Crystal, Symmetry, System, Functional, Frequency below which heat is carried (50%) [cm-1], Frequency below which heat is carried (90%) [cm-1]
NiF3, R-3, at 300 K, r2SCAN+U, 75, 133
Cr(SeO3)F, P-1, at 600 K, r2SCAN+U, 66, 271
tetragonal ordered Cs₀.₂₅Na₀.₇₅Li₃GeO₄, I4/m, at 300 K, r2SCAN meta-GGA, 44, 282
tetragonal ordered Cd₀.₅Zn₀.₅S, P4̄m2, at 300 K, r2SCAN meta-GGA, 43, 83
Nb5Ge3, I4/mcm, at 600 K, r2SCAN meta-GGA, 88, 193
Sr4OF6, P42/nmc, at 600 K, r2SCAN meta-GGA, 53, 128
orthorhombic Ca₂MoO₄, Pbca, at 300 K, r2SCAN+U, 77, 216
orthorhombic Sc₅Ge₄, Pnma, at 600 K, r2SCAN meta-GGA, 61, 138